Computed values

## TiZrGe$_2$Si$_2$ (C2, No. 5)
DFT (r2SCAN) results
V/N: 16.2 A^3/atom

## TlCr$_2$ (I4/mmm, No. 139), +1.5% biaxial strain in the (001) plane
PET-MAD-S 1.6 (machine-learned potential) results
V/N: 15.4 A^3/atom